When rhombohedral CaLaTeSe [R3m] is calculated with r2SCAN+rVV10, the electronic DOS at the Fermi energy is 0.46 per eV per atom.
When orthorhombic Sc3Au2Sn [Cmmm] is calculated with r²SCAN, the electronic DOS at the Fermi energy is 0.64 per eV per atom.